B3LYP-D4/C-PCM with no outer waters gives [Hf(C<sub>3</sub>H<sub>2</sub>O<sub>4</sub>)(H<sub>2</sub>O)<sub>6</sub>]2+ in water (square antiprismatic, singlet, ligand bound by 2 carboxyl O; ligand, in any protonation state: malonate) a bond length r(O-H) at the H bearing the most positive charge of 0.973 Å, a ZPVE of 536.0 kJ mol⁻¹ and a co-ordination number of the hafnium centre of 8.

B3LYP-D4/C-PCM with no outer waters predicts that [YF<sub>2</sub>(H<sub>2</sub>O)<sub>6</sub>]⁺ in aqueous solution (trigonal dodecahedral, S = 0) has a bond length r(O-H) at the H bearing the most positive charge of 0.970 Å, a ZPVE of 383.4 kJ mol⁻¹ and a co-ordination number of the yttrium centre of 8.

B3LYP-D4/C-PCM with no outer waters gives B(C<sub>2</sub>H<sub>4</sub>NO<sub>2</sub>)(OH)<sub>3</sub>⁻ (aq) (tetrahedral, singlet, ligand bound by 1 amine N; ligand, in any protonation state: glycinate) a bond length r(O-H) at the H bearing the most positive charge of 0.967 Å, a ZPVE of 309.5 kJ mol⁻¹ and a co-ordination number of the boron centre of 4.

B3LYP-D4/C-PCM with no outer waters predicts that [VOF(H<sub>2</sub>O)<sub>4</sub>]⁺ in aqueous solution (distorted octahedral, S = 1/2) has a bond length r(O-H) at the H bearing the most positive charge of 0.972 Å, a ZPVE of 274.9 kJ mol⁻¹ and a co-ordination number of the vanadium centre of 6.